First-principles data

- HgCdGeS<sub>4</sub> (I-4, no. 82), carriers: holes, per-atom: 0.1: r2SCAN meta-GGA SC transition temperature (r2SCAN, hole-doped, 0.1 h⁺/atom) 0.7 K, superconducting T<sub>c</sub> from an anisotropic r2SCAN calculation at a hole concentration of 0.1 per atom 0.8 K, EPC constant λ at a p-type doping level of 0.1 holes/atom (r2SCAN) 0.46, r2SCAN logarithmically averaged phonon energy ħω_log at a doping of 0.1 holes per atom 9.4 meV